Calculated properties

Compound & Space group & System & Method & Relative volume change [%] \\
\hline
SnTiSe$_{4}$ & P-42c, No. 112 & pressurized to 4.5 GPa & r²SCAN & -14.06 \\
Mo$_{3}$VSe$_{3}$Te$_{5}$ & P3m1, No. 156 & pressurized to 1.5 GPa & r2SCAN+rVV10 & -3.569 \\
SrMg$_{2}$Ir$_{4}$Si$_{4}$ & I-42m, No. 121 & pressurized to 5 GPa & r²SCAN & -3.097 \\
stillwellite-type lead borophosphate & - & pressurized to 1.5 GPa & HSE & -1.482 \\
Ba3SrTa2O9 & P63/m & at 9 GPa & HSE & -7.967 \\
BI$_{3}$ (boron iodide) & P6$_{3}$/m, No. 176 & pressurized to 8 GPa & HSE06+D3 & -38.06 \\
LaFeCN & P4/nmm, No. 129 & pressurized to 15 GPa & r²SCAN & -6.454 \\
V$_{4}$TiC$_{5}$ & R-3m, No. 166 & pressurized to 6 GPa & r²SCAN & -1.851 \\
Fe$_{6}$Co & R-3m, No. 166 & pressurized to 3 GPa & GGA-PBEsol & -1.382 \\
BaAg$_{2}$As$_{2}$ & I4/mmm, No. 139 & pressurized to 2 GPa & r²SCAN & -2.913 \\
V$_{5}$Mn$_{4}$Cu & P4/mmm, No. 123 & pressurized to 9 GPa & r²SCAN & -3.404 \\
CaC$_{2}$ (calcium acetylide) & I4/mmm, No. 139 & pressurized to 6 GPa & GGA-PBEsol & -8.145 \\
NiCu$_{4}$ & P4$_{2}$/m, No. 84 & pressurized to 4 GPa & r²SCAN & -2.145 \\
FeRhPdMn & I-4m2, No. 119 & pressurized to 6 GPa & GGA-PBEsol & -3.055 \\
V$_{2}$Co$_{4}$PtGeSi$_{4}$ & I4mm, No. 107 & pressurized to 5 GPa & r²SCAN & -2.137 \\
MgSn$_{5}$O$_{6}$ & P4mm, No. 99 & pressurized to 3 GPa & rev-vdW-DF2 & -9.052 \\
YLuN2 & P-3m1 & at 4 GPa & r²SCAN & -2.136 \\
Ta$_{2}$Co$_{3}$NiSi$_{6}$ & R3m, No. 160 & pressurized to 12 GPa & r²SCAN & -5.479 \\
Ag3CuBr8 & R-3m & at 4 GPa & r²SCAN & -7.231 \\
Cu3Se2 & R32 & at 4 GPa & r²SCAN & -4.511 \\
BaCeCo$_{2}$O$_{6}$ & P4/mmm, No. 123 & pressurized to 4 GPa & GGA-PBEsol & -2.584 \\
WFeNi$_{6}$ & P4/mmm, No. 123 & pressurized to 10 GPa & GGA-PBEsol & -3.713 \\
Nd$_{2}$CuO$_{4}$ (neodymium copper oxide) & I4/mmm, No. 139 & pressurized to 6 GPa & GGA-PBEsol & -3.613 \\
Pt$_{3}$Cu$_{4}$ & R3m, No. 160 & pressurized to 1.5 GPa & r²SCAN & -0.708 \\